Calculated properties

With r2SCAN, we obtain for La3GaO6 (Cmc21) a density of 6.12 g/cm³, an energy above competing phases of -6 meV/atom and a cohesive energy of 6.51 eV/atom. Calculations on Sr3ZnSb2O9 (No. 164) with r2SCAN yield a formation energy of -2.3 eV per atom. Calculations on BaThSb2 (I41/amd) with r2SCAN yield a bulk modulus of 48 GPa. Calculations on Mn6SiB2 (No. 71) with r2SCAN yield a largest atomic moment of 2.95 μB, a magnetisation of 0.00 T, a size of the spin polarisation at Fermi level of 0.00 % and a lead of parallel spins over the best other order of -84 meV per magnetic atom. Calculations on the (110) NbSiO4 surface (No. 141) with r2SCAN yield a surface energy of 1.1 J/m². With r2SCAN, we obtain for TiCoPt2 (No. 123) a largest atomic moment of 1.75 μB, a magnetisation of 0.00 T, a size of the spin polarisation at Fermi level of 0.00 % and a lead of parallel spins over the best other order of -66 meV per magnetic atom. With HSE06, we obtain for Hg3Te2Cl2 (No. 199) a calculated band gap of 2.8 eV. Measurements on Hg3Te2Cl2 (I213) find a band gap of 3.0 eV. With HSE06, we obtain for CuInSiTe4 (No. 82) a calculated band gap of 1.5 eV. Calculations on MgW2O6 (No. 31) with r2SCAN+U yield a density of 7.78 g/cm³ and an energy above competing phases of 133 meV/atom. Calculations on NiTiF6 (No. 148) with r2SCAN+U+rVV10 yield a calculated least direct gap of 4.08 eV. Calculations on LiAlO2 (P41212) with diffusion Monte Carlo on cohesion (with LDA's fixed nodes) yield a cohesive energy by diffusion Monte Carlo of 5.68 eV per atom. With r2SCAN+U, we obtain for CoOF (P21) a formation energy of -1.6 eV per atom.